Calculated properties

formula & space group & system & theory & remark & result \\
\hline
Ba$_{2}$Mg$_{2}$As$_{2}$O & I4/mmm, tetragonal & - & HSE & - & bulk elastic modulus 44 GPa \\
Zr$_{4}$CN$_{3}$ & Cmmm, orthorhombic & - & r²SCAN & - & bulk elastic modulus 255 GPa \\
intermetallic BaLaZn$_{2}$In$_{2}$ & P-3m1, trigonal & - & MACE-MPA-0 (machine-learned potential) & - & mean atomic volume 29.0 Å³/atom \\
AuAlS$_{2}$ (gold aluminum sulfide) & Pccm, orthorhombic & - & rev-vdW-DF2 & - & calculated minimum direct band gap 1.833 eV \\
TiNbGe$_{4}$ (titanium niobium germanide) & F222, orthorhombic & - & TM & - & mean atomic volume 15.6 Å³/atom \\
Ba$_{2}$AgP (barium silver phosphide) & R-3m, rhombohedral & - & HLE16 & - & calculated minimum direct band gap 1.607 eV \\
CdHg$_{3}$Te$_{4}$ (cadmium mercury telluride) & Amm2, orthorhombic & +5.4% shear strain between [001] and [100] & PET-MAD-S 1.6 (machine-learned potential) & - & lowest ω$_{opt}$(Γ) (< 0 if imaginary) 13.05 cm⁻¹ \\
InAl$_{2}$CNO & R-3m, rhombohedral & - & MACE-MPA-0 (machine-learned potential) & - & lowest ω$_{opt}$(Γ) (< 0 if imaginary) 66.22 cm⁻¹ \\
intermetallic MgNi$_{2}$Ga & P4/mmm, tetragonal & - & r²SCAN & - & density of electronic states g(E) within roughly 0.2 eV on either side of the Fermi level 0.550 states/eV per atom; avg. Fermi velocity v$_{F}$ 4.929 10⁵ m/s; isotropically averaged Drude plasma energy 6.415 eV; basal-plane Drude plasma energy ħω_p 6.543 eV; free-carrier plasma energy in the c direction 6.152 eV; bulk resistivity × MFP, directional mean 7.685 10⁻¹⁶ Ω m² \\
RbIBr$_{2}$ & R-3m, rhombohedral & - & r²SCAN & - & average high-frequency dielectric constant 3.546; orientationally averaged refractive index in the long-wavelength limit 1.883; linear birefringence (e-ray index minus o-ray index) 0.618 \\
NaAlAsH & P6$_{3}$mc, hexagonal & at 9 GPa & PET-MAD-S 1.6 (machine-learned potential) & - & mean atomic volume 15.5 Å³/atom \\
SnPbSeTe & P6$_{3}$mc, hexagonal & - & rVV10 & - & mean atomic volume 38.8 Å³/atom \\
Nb$_{3}$VCN$_{2}$ & Immm, orthorhombic & - & MACE-MPA-0 (machine-learned potential) & without LO-TO splitting & highest-frequency Γ mode without LO–TO splitting 629 cm⁻¹ \\
WNi & Pmma & - & GGA-PBEsol & - & calculated density 15.60 g/cc; ⟨d$_{NN}$⟩ 2.585 Å; unit-cell edge length a 4.254 Å; length of lattice vector b 2.631 Å; lattice parameter c 4.614 Å; mean bond length between the Ni site and its 12 nearest neighbours 2.626 Å \\
ZnGaAlS$_{4}$ (zinc gallium aluminum sulfide) & I-4, tetragonal & - & PBEsol+D3(BJ) & doubtful: it includes the strain energy of another functional's geometry & heat of formation -0.95 eV per atom \\
intermetallic Ba$_{2}$SrCa & Cmm2, orthorhombic & - & r²SCAN+SOC & without LO-TO splitting & highest-frequency Γ mode without LO–TO splitting 118 cm⁻¹ \\